Calculated properties

* amorphous InGaZnO_x (In/Ga/Zn molar ratio 3/2/1), Ga atom (bonded to 4 O at 1.79 to 1.93 Å), defect-free quenched configuration #4: LAK on r²SCAN geometries (remark: such values missed their lab check; a learned potential made the glass) quadrupole interaction constant C_Q of the ⁷¹Ga nucleus 22.6 MHz
* amorphous Ga-Zn oxide (Ga:Zn = 5:1), Ga atom (bonded to 4 O; 3.44 Å from the defect) at interstitial H (charge -1; as a hydroxyl; nearest metals Zn at 2.2 Å, Ga at 2.6 Å, Ga at 2.7 Å, Ga at 2.8 Å and Ga at 2.9 Å): r2SCAN meta-GGA (remark: such values missed their lab check; a learned potential made the glass; metals trap two of the electrons; includes a lasting rearrangement of the glass) quadrupole interaction constant C_Q of the ⁷¹Ga nucleus 19.8 MHz, quadrupole asymmetry parameter η 0.60
* amorphous indium-gallium oxide (1:2 In:Ga), Ga atom (bonded to 4 O; 3.40 Å from the defect) at an O vacancy holding two H (charge 0; as two H on metals; the missing O was bonded to 2 In and 1 Ga; nearest metals Ga at 1.9 Å, Ga at 2.7 Å, In at 2.9 Å, Ga at 3.2 Å and In at 3.3 Å): LAK on r²SCAN geometries (remark: such values missed their lab check; a learned potential made the glass) quadrupole interaction constant C_Q of the ⁷¹Ga nucleus 25.1 MHz
* amorphous InGaZnO_x (In/Ga/Zn molar ratio 2/3/1), Ga atom (bonded to 5 O at 1.89 to 2.01 Å), defect-free quenched configuration #6: LAK on r²SCAN geometries (remark: such values missed their lab check; a learned potential made the glass) quadrupole interaction constant C_Q of the ⁷¹Ga nucleus -6.0 MHz